Calculated properties

With r²SCAN+rVV10, we obtain for the reaction MoCl5 → MoCl4* + Cl* at a full inhibitor layer of pyridine (bound by pyridine → C5H4N* + ½ H2; 4.7 per nm²) on clean Cu(111) surface (1.48 nm² surface unit cell) (remark: not checked against measurements; from a constrained structure, not a true saddle; the adsorbed precursor is ionized, so this holds only at about one per cell; the inhibitors move aside, over an unknown barrier; the top may be a constrained point on the way into the layer) an activation barrier (from the adsorbed state) of 1.08 eV.
With r²SCAN ΔSCF on r²SCAN+rVV10 geometries, we obtain for a C atom (bonded to 3 H and C) of intact adsorbed acetic acid on bare RuAl(110) (coverage 1.00 per nm²) (remark: its lab check passed, but had no case like this) a core-level C 1s binding energy (from the Fermi level, calibrated to one measured line) of 285.06 eV.
With r²SCAN, we obtain for a Ga atom (bonded to 4 O at 1.82 to 1.94 Å) in amorphous InGaZnO4 (cooled at 270 K/ps) (defect-free, quenched sample 2) (remark: such values missed their lab check; a learned potential made the glass) a quadrupole coupling C_Q of ⁷¹Ga of 20.3 MHz and a field-gradient asymmetry η of 0.78.
Calculations on CH3CC on the Sc/Si-terminated ScSi(010) surface (c < a < b setting) with rev-vdW-DF2 yield a shortest bond from adsorbate C to surface Si of 1.92 Å, a shortest bond from adsorbate C to surface Sc of 2.31 Å, a longest C-C bond length within the adsorbate of 1.51 Å and a longest C-H bond length within the adsorbate of 1.11 Å.
Calculations on an isolated Be⁰–Se⁰ atom pair (lowest-energy electronic solution found, vs. two non-interacting atoms) with scalar-relativistic r²SCAN (remark: not checked against measurements) yield an interaction energy (1.4 Å apart) of 1.619 eV, an interaction energy (1.5 Å apart) of -0.684 eV and an interaction energy (1.6 Å apart) of -2.074 eV.
Calculations on the gas-phase reaction CoF2 + NH3 → CoF(NH2) + HF with CCSD(T)//PBE0-D3(BJ) (remark: not checked against measurements; the program warned about an electronic state) yield a reaction enthalpy at 298 K of 50.0 kJ/mol.
Calculations on an ordered monolayer of the thiol C11H25NS (R-SH → RS* + H*, R = 11-aminoundecyl, H* on a surface anion) on unmodified Cu2O (111) surface (molecular coverage 4.84 nm⁻², 3 per periodic cell) with BEEF-vdW on rev-vdW-DF2 geometries (remark: this kind of calculation missed its lab check; such changes were mostly too negative; a non-stoichiometric surface may be more stable; the molecules pull a cation off the surface, and may etch it) yield a change in work function on coating (the step in the vacuum level, with no band bending) of -1.49 eV.
With B2GP-PLYP-D3(BJ)//ωB97X-D3(BJ), we obtain for electron-impact ion-pair formation from gas-phase CHFCl giving CHCl⁺ and F⁻ (remark: not checked against measurements) a thermochemical threshold energy at 0 K of 10.52 eV.